{"formula": "reaction Ru(CH2CHCHCH2)(PhEt)* → Ru(CH2CHCHCH2)* + PhEt* on Ru(0001) precovered with 0.6 PhEt per nm²", "case": "1.59 nm² cell, PhEt: ethylbenzene", "xc": "RPBE//rev-vdW-DF2", "remark": "the top lies below the separated reactants or products", "transition-state energy relative to the gas-phase reactant [eV]": -0.31}
{"formula": "reaction Rh(EtCp)(cod)* → Rh(cod)* + (EtCp)* on Rh(100)", "case": "cod: 1,5-cyclooctadiene", "xc": "RPBE//rev-vdW-DF2", "remark": "only an estimate, as no saddle converged", "transition-state energy relative to the gas-phase reactant [eV]": 0.82}
{"formula": "reaction Ir(EtCp)(chd)* → Ir(chd)* + (EtCp)* on Ir(211) precovered with 7.7 NH per nm²", "case": "1.82 nm² cell, chd: 1,3-cyclohexadiene", "xc": "RPBE//rev-vdW-DF2", "transition-state energy relative to the gas-phase reactant [eV]": 2.45}
{"formula": "surface step AlH3(N(CH3)3)* → H* + AlH2(N(CH3)3)* on F-precovered Mo(110) (10.7 F per nm²)", "case": "in-plane cell area 1.12 nm²", "xc": "RPBE//rev-vdW-DF2", "remark": "the layer has a lower arrangement that the search missed; the layer rearranges into a higher form than its reference, and a lower one may exist", "transition-state energy relative to the gas-phase reactant [eV]": -2.11, "change in transition-state energy from the clean surface, with both energies relative to the gas [eV]": 0.40}